- Ti2Zr in #191: r²SCAN density ρ 5.27 g/cc, E_hull (compound itself excluded from the hull) 33 meV per atom, crystal binding energy relative to isolated atoms 4.99 eV/atom, N(EF) 0.80 per eV per atom
- CGaY in #63: r2SCAN+rVV10 density ρ 5.95 g/cc, crystal binding energy relative to isolated atoms 5.50 eV/atom, N(EF) 0.138 per eV per atom
- CrN3Rb3 in #63: r²SCAN density ρ 3.91 g/cc, E_hull (compound itself excluded from the hull) 66 meV per atom, crystal binding energy relative to isolated atoms 3.17 eV/atom
- Au2PbSb in Pmc21: GGA-PBEsol density ρ 13.28 g/cc, N(EF) 0.40 per eV per atom
- Sr2Ni5Si3 in P21/m: r2SCAN+rVV10 density ρ 5.43 g/cc, E_hull (compound itself excluded from the hull) 62 meV per atom, crystal binding energy relative to isolated atoms 4.78 eV/atom, N(EF) 0.46 per eV per atom
- InKSe2 in #122: r²SCAN density ρ 3.95 g/cc, E_hull (compound itself excluded from the hull) 36 meV per atom, crystal binding energy relative to isolated atoms 3.15 eV/atom
- scheelite-type BaO4W: r²SCAN density ρ 6.33 g/cc, E_hull (compound itself excluded from the hull) -91 meV per atom, crystal binding energy relative to isolated atoms 6.44 eV/atom [experiment: density 6.35 g/cm³ (tetragonal)]
- O6SbSnY in #150: r²SCAN density ρ 6.28 g/cc, E_hull (compound itself excluded from the hull) 113 meV per atom, crystal binding energy relative to isolated atoms 5.26 eV/atom
- cubic perovskite CsF3Hg in #221: r²SCAN density ρ 6.72 g/cc, E_hull (compound itself excluded from the hull) -15 meV per atom, crystal binding energy relative to isolated atoms 2.96 eV/atom
- CuGeMgPd in #216: r²SCAN density ρ 7.57 g/cc, crystal binding energy relative to isolated atoms 3.69 eV/atom, N(EF) 0.271 per eV per atom
- BCaKO3 in #12: r²SCAN density ρ 2.85 g/cc, E_hull (compound itself excluded from the hull) -12 meV per atom, crystal binding energy relative to isolated atoms 5.71 eV/atom
- wurtz-stannite Ag2CdGeS4: r2SCAN+rVV10 density ρ 4.86 g/cc, E_hull (compound itself excluded from the hull) -9 meV per atom, crystal binding energy relative to isolated atoms 3.43 eV/atom [experiment: density 4.8334 g/cm³ (orthorhombic, Pmn2_1, X-ray density)]